Formula & Symmetry & System & Theory & Remark & Result \\
\hline
zinc-blende SiC (3C, F-43m) containing 4.5×10²⁰ Sb atoms/cm³ in place of 0.926% of the C atoms & - & periodic array of neutral dopants, at the undoped r2SCAN lattice, site symmetry -43m & r²SCAN & not checked against measurements & average bond length around Sb 2.313 Å; distance of Sb from the ideal lattice position 0.00 Å; mean undoped-host bond length at the substitution site 1.887 Å \\
amorphous gallium zinc oxide with an atomic Ga:Zn ratio of 5:1 & - & Ga atom (bonded to 4 O; 2.47 Å from the defect) at an O vacancy holding two H (charge +2; as one H on metal and a hydroxyl; the missing O was bonded to 3 Ga; nearest metals Ga at 1.8 Å, Ga at 1.9 Å, Ga at 2.2 Å, Ga at 3.4 Å and Ga at 3.7 Å) & r²SCAN & such values missed their lab check; a learned potential made the glass & quadrupole interaction constant C_Q of the ⁷¹Ga nucleus -18.8 MHz; electric field gradient asymmetry parameter 0.57 \\
amorphous-phase InGaZnO$_{4}$ & - & O atom (bonded to 2 In and 1 Ga; 2.68 Å from the defect) at an O vacancy (charge 0; the missing O was bonded to 1 In, 1 Ga and 1 Zn; nearest metals In at 1.6 Å, Ga at 1.6 Å, Zn at 2.7 Å, Zn at 3.1 Å and Ga at 3.4 Å) & HSE06 on r²SCAN geometries & such values missed their lab check; a learned potential made the glass & ¹⁷O NMR quadrupolar coupling parameter C_Q 4.93 MHz \\
near-interface O vacancy in HfO$_{2}$/Si(001) & - & 6.6 Å into the amorphous HfO2 from interface 2, the lower (001) face of Si against HfO2, at a site bonded to 3 Hf & HISS & one site in one model; a lower structure may be missing; the same calculation in HSE06 missed its lab check & effective electron correlation energy, U_eff, of the defect in charge state +1 -0.23 eV \\
gaseous SnMe4 & - & name: tetramethyltin & binary-encounter-Bethe (BEB) theory on Hartree-Fock orbitals with an ωB97M-V threshold & not checked against measurements & total electron-impact ionization cross section at 70 eV 16.5 Å²; total electron-impact ionization cross section at 100 eV 15.7 Å²; total electron-impact ionization cross section at 200 eV 12.1 Å²; total electron-impact ionization cross section at 500 eV 6.88 Å²; total electron-impact ionization cross section at 1000 eV 4.12 Å² \\
decomposition of adsorbed cyclo[C(CCO)CCHCHCH] to adsorbed cyclo[C(C)CCHCHCH] and adsorbed CO on Rh(211) & - & - & harmonic transition-state theory on r²SCAN+rVV10//rev-vdW-DF2 & the same calculation in rev-vdW-DF2 missed its lab check on barriers; the slab's lower magnetic state isn't used & log10(k$_{f}$/s⁻¹) at 200 °C 9.4; log10(k$_{f}$/s⁻¹) at 300 °C 10.0; log10(k$_{f}$/s⁻¹) at 400 °C 10.5; log10 of the backward rate constant in site⁻¹ s⁻¹ at 300 °C and unit coverages 2.8 \\
interstitial-type H defect near the boundary of non-crystalline HfO$_{2}$ on non-crystalline InGaZnO$_{4}$ & - & 3.7 Å into the amorphous HfO2 from interface 2, bonded to 1 O at charge +1, bonded to 2 Hf at charge -1 & r²SCAN & one site in one model; shallow levels aren't counted & stable defect charge from VBM to CBM of amorphous InGaZnO$_{4}$ 1 e \\
clean Mo(110) & - & tetraisopropoxohafnium adsorbed, 1.54 nm² cell, gas at 10 Pa & transition-state theory on r²SCAN+rVV10 & - & lg θ$_{eq}$ for molecular adsorption at 250 °C, with no reactions considered 0.0 \\
4H-SiC(0001), with one H on each top Si atom, after adsorbing 2.0 HCl per nm² & - & reaction HCl(g) → HCl(surface, split or whole), 0.98 nm² cell & RPBE//r²SCAN+rVV10 & r2SCAN+rVV10 missed its lab check on metals; a rebuilt layer, which a real surface needn't reach; on the hexagonally stacked one of this polytype's two terraces & integral reaction energy at this coverage, averaged from zero coverage -0.11 eV; avg. reaction energy, initial coverage 1.0 nm⁻², final coverage as stated -1.00 eV \\
bare TiN(100) slab & - & reaction MoO2Cl2 → MoO2Cl* + Cl* at a full inhibitor layer of 1,2,4-triazole (bound by triazole → C2H2N3* + ½ H2; 5.6 per nm²), 1.78 nm² cell, gas at 10 Pa & transition-state theory on optB88-vdW//r²SCAN+rVV10 & not checked against measurements; with estimated vibrations & Arrhenius activation energy referenced to the adsorbed state at 400 °C 1.97 eV; lg(k/s⁻¹) for the reaction starting from the adsorbed state, 400 °C -1.5; log10(k$_{rev}$/s⁻¹) at 400 °C 2.2; log10 of the site-normalized forward reaction rate in s⁻¹ at 400 °C, treating the reaction as irreversible -9.6 \\
elementary step SiH$_{3}$SiH$_{2}$* → SiH$_{3}$* + SiH$_{2}$* on CoSi$_{2}$(110) with mixed Co/Si termination & - & - & harmonic transition-state theory on RPBE//rev-vdW-DF2 & a bond is so stretched that an adsorbate may be little more than its pieces; the barrier may be far too high, as the path may not begin at the reactant's lowest pose; an earlier saddle may be higher & log10(k$_{f}$/s⁻¹) at 200 °C 7.2; log10(k$_{f}$/s⁻¹) at 300 °C 8.1; log10(k$_{f}$/s⁻¹) at 400 °C 8.8 \\
the gas-phase dissociative electron attachment e⁻ + WF5(SMe) → WF5⁻ + SMe & - & - & B2GP-PLYP-D3(BJ)//ωB97X-D3(BJ) & not checked against measurements & thermochemical threshold at 0 K 0.22 eV \\
nitrided SiO$_{2}$ on Si(001) & - & Si dangling bond (backed by three Si, a centre of the Pb family) near the interface, 1.0 Å into the Si from interface 1, total charge 0, reaction: Si• + H2 → Si-H + H & RPBE & one path at one site in one model; the released atom ends up bonded, not free; the same calculation in HSE06 missed its lab check & initial-state energy, E$_{IS}$, with the lone neutral dangling bond and H$_{2}$ in the gas phase as the energy zero 1.00 eV; ΔE$_{TS}$ vs. DB⁰ + H$_{2}$(g) 1.25 eV; energy of the reaction-path end point relative to the neutral dangling bond and H$_{2}$ at infinite separation 1.05 eV; asymptotic reaction energy (separated reactants to separated products) 1.55 eV \\
beta-Si$_{3}$N$_{4}$ & - & interstitial nitrogen, charge 0, C1 but nearly Cs symmetry, local vibrational mode: the 2nd highest of 2, an asymmetric Si-N-Si stretch, in a phonon gap & r²SCAN & its lab check passed, but had no case like this & Δω$_{harm}$ (¹⁴N → ¹⁵N at the defect N) -7.1 cm^-1; ¹⁴N → ¹⁵N isotope shift of the harmonic frequency for an N atom 1.32 Å from the defect N atom -9.6 cm^-1 \\
Rh2Si & Pnma & - & RPBE + Boltzmann transport & the same calculation in r2SCAN missed its lab check; the mean free path is too short for Boltzmann transport to be reliable & ρ$_{a}$(295 K), phonon-limited 64.4 uOhm cm; b-axis phonon-limited resistivity at 295 K 70.8 uOhm cm; c-axis phonon-limited resistivity at 295 K 45.2 uOhm cm; orientationally averaged phonon-limited resistivity at 295 K 57.9 uOhm cm \\
Ge (Fd-3m) with N on 3.12% of the Ge sites (1.4×10²¹ cm⁻³) & - & periodic array of neutral dopants, at the undoped r2SCAN lattice & r²SCAN & - & average relative lattice constant change expected on relaxing the supercell -0.957 %; linear lattice strain per unit dopant concentration -7.00 Å³ \\
amorphous indium zinc oxide with an atomic In:Zn ratio of 5:1 & - & In atom (bonded to 5 O; to 6 O without the defect; 2.71 Å from the defect) at an O vacancy holding two H (charge +2; as one H on metal and a hydroxyl; the missing O was bonded to 4 In and 1 Zn; nearest metals Zn at 2.0 Å, In at 2.3 Å, In at 2.6 Å, In at 2.7 Å and In at 2.8 Å) & r²SCAN & such values missed their lab check, which had only other elements; a learned potential made the glass; the sign means little, as η is near 1 & ¹¹⁵In nuclear quadrupole coupling constant (C_Q) -145 MHz; electric field gradient asymmetry parameter 0.97 \\
OH-terminated amorphous SiO$_{2}$ (4.1 OH nm⁻²) & - & band of the bend of OH bonded to Si (mixed with the Si-O stretch of OH bonded to Si; motion of the slab's own bonds; the lower in wavenumber of 2 such; one mode per cell) at the reacting site before the step O-H* + SiPh(OMe)3 → O-SiPh(OMe)2* + MeOH, 1.5 nm² cell & GGA-PBEsol & not checked against measurements; one small patch, and a learned potential made the glass; less sure, as it couples to atoms that were held; rough, from few k-points & IR band intensity per simulation cell (sum over both field directions parallel to the surface) 380 km/mol \\
alpha-Al2O3 & R-3c & C on Al's site next to a vacancy of Al, charge 0, spin 1, about C1 symmetry, nucleus: C with 3 O at 1.28 to 1.29 Å, part of the defect, 6.52 Å from the atom with the most spin & DD-PBE0 on HSE06 geometries & the ground state is unsure & isotropic ¹³C hyperfine coupling constant 0.01 MHz; ¹³C anisotropic hyperfine parameter b (A∥ = a + 2b) 0.38 MHz; net spin within the atom's Voronoi cell 0.000 electrons \\
a-In–Ga–Zn–O with cation ratio In:Ga:Zn = 2:1:2 & - & Zn atom (bonded to 4 O; 2.92 Å from the defect) at an O vacancy holding one H (charge +1; as H on metal; the missing O was bonded to 1 In, 1 Ga and 2 Zn; nearest metals Zn at 2.0 Å, Zn at 2.0 Å, Ga at 2.2 Å, In at 2.9 Å and Zn at 3.1 Å) & r²SCAN & not checked against measurements; a learned potential made the glass; includes a lasting rearrangement of the glass; without the cell's charged background, about 0.2 eV higher per unit of positive charge; with the core hole its sign may differ & initial-state Zn 1s core-level shift (CLS) from the mean Zn binding energy in the defect-free film 0.16 eV; defect-induced initial-state shift in the Zn 1s binding energy of the same atom 0.22 eV \\
Mn + Mo system (two neutral atoms in free space) & - & lowest electronic state found, relative to the separate atoms & scalar-relativistic CCSD(T) & not checked against measurements; less sure, as one determinant describes the pair poorly & interatomic potential at 1.6 Å 2.283 eV \\
the aqueous cleavage of the Si-O bond of Si(OH)3-OSi(OH)3 (a cluster model of SiO2) by acid hydrolysis with H3O⁺ & - & 1 further explicit water, etchant at 1 mol/L, associative path & r²SCAN-D4/SMD//B3LYP-D4 & this method missed its lab check; with so few waters the separated reactants lie too high, so the etchant seems too reactive & reactant-complex free energy at 25 °C, referenced to the free reactants 20.1 kJ mol⁻¹; Gibbs energy of the addition intermediate at 25 °C measured from the isolated reactants 76.1 kJ mol⁻¹; ΔG‡ of the second TS (Si–O scission with H transfer, 25 °C) measured from the separated reactants 84.3 kJ mol⁻¹; ΔG of the product complex vs. separated reactants (25 °C) 41.5 kJ mol⁻¹ \\
Ru_i in amorphous Al$_{2}$SiO$_{5}$ & - & charge +1, mean over cells & r²SCAN & not checked against measurements; a learned potential made the glass & E$_{m}$ (10 Å, from lowest-energy site) 1.96 eV \\
rutile TiO$_{2}$ codoped with 1 Y_Ti and 1 Ta_Ti per 8 f.u. & - & lowest arrangement found, stress-free, space group Cm, the ideal rutile cell's axes a ≤ b & r²SCAN+rVV10 & not checked against measurements; the cell is polar, so this may be a frozen ferroelectric's response; undoped rutile TiO2 comes out much too soft; includes local shifts around the defects & point-charge polarization with formal ionic charges 4.2 μC/cm² \\
baddeleyite-type HfO$_{2}$ & - & tantalum interstitial defect, charge 0, spin 1/2, about C1 symmetry, nucleus: Hf with 7 O at 2.07 to 2.30 Å and 1 Ta at 2.60 Å, 2.6 Å from the atom with the most spin & r²SCAN on HSE06 geometries & - & net spin within the atom's Voronoi cell 0.080 electrons \\
gaseous fluorodimethylaluminium (AlMe2F) & - & Al atom (bonded to F and 2 C), isolated molecule & PBEsol ΔSCF on r²SCAN+rVV10 geometries & its lab check passed, but lacked some of these elements; its calibration, in a metal, may not carry over & binding energy E$_{b}$ of the aluminum 2p3/2 level with respect to the vacuum level on a scale anchored to one measured peak 80.40 eV \\
the gas-phase dissociative electron attachment e⁻ + SiF2(OMe) → SiF2 + OCH3⁻ & - & - & B2GP-PLYP-D3(BJ)//ωB97X-D3(BJ) & not checked against measurements & thermochemical threshold at 0 K 1.42 eV \\
an antiparallel bilayer of ZrSe2 on GaSe in AbbA BaC stacking & - & sites lettered from the bottom, anions in capitals, strained to a common lattice & rev-vdW-DF2 with spin-orbit coupling & not checked against measurements & VBM at Γ relative to the vacuum level above -5.608 eV; layer 1 character of the valence-band maximum (bottom layer = 1) 1 %; layer 2 character of the valence-band maximum (bottom layer = 1) 99 %; conduction band edge at M with respect to the vacuum level above the slab -5.341 eV; layer 1 character of the conduction-band minimum (bottom layer = 1) 1 %; layer 2 character of the conduction-band minimum (bottom layer = 1) 99 % \\
H-covered (000$\bar{1}$) surface of 4H-SiC & - & neutral P atom on Si's site, 0.98 nm² cell & r²SCAN+rVV10 & - & Bader charge of the P atom (in the second atomic layer) 2.63 e; Bader charge of the P atom (in the fourth atomic layer) 2.51 e; Bader charge of the P atom (in the sixth atomic layer) 2.44 e \\
N on O's site in amorphous In-Ga-Zn oxide (In:Ga:Zn = 1:3:2) & - & at an O site originally bonded to Ga at 1.79 Å, Zn at 1.94 Å, Zn at 2.10 Å, In at 2.41 Å & DD-PBE0 & a learned potential made the glass; not checked against measurements, and a related check on crystals missed; a single hole may be bound too weakly; one site in one model & (1−/0) acceptor level below the conduction band 1.49 eV; (1−/0) acceptor level above the valence band 2.47 eV \\
the gas-phase ion-pair formation e⁻ + MoF3Cl → MoF3⁺ + Cl⁻ + e⁻ & - & - & ωB97M-V//ωB97X-D3(BJ) & not checked against measurements & thermochemical threshold at 0 K 9.21 eV \\
NH$_{2}$⁺ + GeH(NH$_{2}$)$_{2}$ + 2e⁻ fragmentation channel of gas-phase GeH(NH$_{2}$)$_{3}$ under electron impact & - & - & PBE0-D3(BJ)//ωB97X-D3(BJ) & not checked against measurements & thermochemical threshold at 0 K 14.66 eV \\